Sn4Sc10N3 (space group I4/mmm, tetragonal) / DFT-r2SCAN / orbital-resolved DOS at E_F for Sc 3d (eV⁻¹ per Sc atom): 0.91 / orbital-resolved DOS at E_F for Sn 5s (eV⁻¹ per Sn atom): 0.005 / orbital-resolved DOS at E_F for Sn 5p (eV⁻¹ per Sn atom): 0.091 / orbital-resolved DOS at E_F for N 2p (eV⁻¹ per N atom): 0.038
Bi2InAu3 (space group Cmcm, orthorhombic) / r²SCAN+rVV10 / formation enthalpy: -0.09 eV atom⁻¹
C6H8FeN8O2S2 (space group C2/c, monoclinic) / r²SCAN+rVV10 / shear modulus μ: 9.3 GPa / elastic modulus (E): 24.5 GPa / Poisson's ratio σ: 0.32 / ρ: 1.90 g/cm3 / K: 21.7 GPa / Ranganathan–Ostoja-Starzewski anisotropy index: 2.0
PtInGe (space group R-3m) / DFT-r2SCAN / λ at the reflectance dip: 540 nm / minimum reflectance of the dip: 50 %
Ga2InAg2 (space group C2/m, monoclinic) / DFT-r2SCAN / reflectivity (450 nm): 78 % / reflectivity (550 nm): 74 % / reflectivity (633 nm): 73 % / reflectivity (650 nm): 72 %
Sn2Ac2O7 (space group Fd-3m, cubic) / DFT-r2SCAN / DOS effective mass m_d* of the conduction band: 0.30 m₀ / 300 K effective density of conduction-band states N_C: 4.1e+18 cm⁻³ / E_CB2 − E_CB1: 2.55 eV / effective mass (holes): 2.2 m₀ / density of states effective mass of holes: 4.9 m₀ / hole effective density of states (Nv) at 300 K: 2.8e+20 cm⁻³
Cr2InTlO8 (space group P-3m1, trigonal) / DFT-r2SCAN / hole effective mass in the ab plane: 3.1 m₀ / hole effective mass along the c axis: 5.6 m₀
Sn2Fe8B3 (space group Pmmn, orthorhombic) / DFT-r2SCAN / C11: 283 GPa / C12: 111 GPa / C13: 91.2 GPa / C22: 293 GPa / C23: 100 GPa / C33: 211 GPa
Cd2CaCl6 (space group R3, rhombohedral) / DFT-HSE06 / computed lowest direct bandgap: 5.04 eV / computed energy gap including spin-orbit interaction: 5.01 eV
Sr2CaCl6 (space group P42/mnm) / DFT-HSE06 / computed lowest direct bandgap: 6.74 eV / computed energy gap including spin-orbit interaction: 6.73 eV
Cm3Ta2N6 (space group I4/mmm, tetragonal) / DFT-r2SCAN / formation enthalpy: -1.50 eV atom⁻¹
SnPd2Tb2 (space group P4/mbm, tetragonal) / DFT-r2SCAN / average Bader volume of Tb: 17.0 Å^3 / average Bader volume of Pd: 23.4 Å^3 / average Bader volume of Sn: 28.9 Å^3
Rb2NiF4 (space group I4/mmm) / r²SCAN+U / electron effective mass: 5.50 m₀
Cu2SiS3 (space group Imm2, orthorhombic) / r²SCAN shifted to the HSE06 gap / computed absorption onset energy minus bandgap: 0.22 eV / direct absorption onset at α = 10 μm⁻¹: 2.29 eV / absorption coefficient at 589 nm from direct transitions: 6.2 per μm / η_max of an ideal 0.5 μm thick solar cell (direct transitions only): 26.7 %
Y2PrTl3Se6 (space group C2/m, monoclinic) / DFT-HSE06 (remark: 4f levels left out) / computed energy gap: 1.72 eV
AgPuO5P (space group C2/c, monoclinic) / DFT-r2SCAN / minimum P–O interatomic distance: 1.54 angstrom / minimum Pu–O interatomic distance: 2.13 angstrom / minimum Ag–O interatomic distance: 2.18 angstrom
Pd5Sn2 (space group Cccm) / DFT-r2SCAN / colour parameter L*: 80 / redness (a*): 2 / CIE b*: 3 / C*_ab: 4
TeSe3O (space group P1, triclinic) / r²SCAN+rVV10 / Pugh's ratio B/G: 1.37 / longitudinal sound velocity: 2.44 km/s / transverse speed of sound: 1.48 km/s / average sound speed v_avg: 1.64 km/s / Debye temperature: 166 K / κ_min: 0.35 W/(m K)
Cu3Y4O4S4 (space group I-42m, tetragonal) / DFT-r2SCAN / minimum Y–O interatomic distance: 2.22 angstrom / minimum Cu–S interatomic distance: 2.34 angstrom
AuPt9Ti2 (space group P4/mmm, tetragonal) / DFT-r2SCAN / orbital-resolved DOS at E_F for Ti 3d (eV⁻¹ per Ti atom): 0.37 / orbital-resolved DOS at E_F for Pt 5d (eV⁻¹ per Pt atom): 0.74 / orbital-resolved DOS at E_F for Au 5d (eV⁻¹ per Au atom): 0.28
pyrochlore Ru2Gd2O7 / DFT-HSE06 / computed energy gap: 1.56 eV
Ba6Sb2AsN (space group P2_1/c, monoclinic) / DFT-HSE06 / computed energy gap: 1.37 eV
Mn3CaK4F12 (space group Im-3m, cubic) / r²SCAN+U shifted to the HSE06 gap / direct absorption onset at α = 10 μm⁻¹: 7.62 eV / absorption coefficient at 589 nm from direct transitions: 0.00 per μm / η_max of an ideal 0.5 μm thick solar cell (direct transitions only): 0.0 %
TiPaFe2O6 (space group P1, triclinic) / r²SCAN+U / protactinium site moment: 0.05 μ_B / titanium site moment: 0.66 μ_B
AlCu2Ti3 (space group P4/mmm, tetragonal) / DFT-r2SCAN / total magnetic moment per atom: 0.14 Bohr magnetons per atom
Nb2TiSe4S2 (space group R3m, rhombohedral) / r²SCAN+rVV10 / titanium site moment: -0.05 μ_B
Ga3ZnIr4La2 (space group P-4m2, tetragonal) / DFT-r2SCAN / formation enthalpy: -0.77 eV atom⁻¹
C8H16FeN4Na2O4S2 (space group P2_1/c, monoclinic) / r²SCAN+rVV10 / C44: 11.8 GPa / C55: 10.0 GPa / C66: 17.9 GPa / C15: 0.9 GPa / C25: 2.7 GPa / C35: 1.0 GPa
Rb2Ag2SiS4 (space group C2/c) / r²SCAN + spin-orbit coupling / hole-band spin splitting: 0.00 meV / valence-band linear Rashba/Dresselhaus spin-splitting coefficient: 0.00 eV Å / conduction-electron spin splitting: 0.00 meV / coefficient α of the linear-in-k spin splitting in the conduction band: 0.00 eV Å
RbCeIn2I6 (space group R3) / r²SCAN+U / minimum Ce–I interatomic distance: 3.15 angstrom / minimum In–I interatomic distance: 3.44 angstrom / minimum Rb–I interatomic distance: 3.62 angstrom
La2SrO4 (space group Pnma, orthorhombic) / DFT-r2SCAN / energy separation between the two highest valence bands: 0.00 eV
RhFe2Li3O6 (space group C2/m, monoclinic) / r²SCAN+U / computed energy gap: 1.79 eV